DFT results

When F on O's site next to Zr on Al's site in α-Al2O3 (R-3c) (charge +1, spin 1/2, about C1 symmetry, nucleus: Al with 6 O at 1.84 to 2.00 Å, 3.56 Å from the atom with the most spin) is calculated with r2SCAN on HSE06 geometries, the quadrupole coupling constant C_Q(²⁷Al) is -4.98 MHz and the Voronoi spin population of the atom is 0.004 electrons.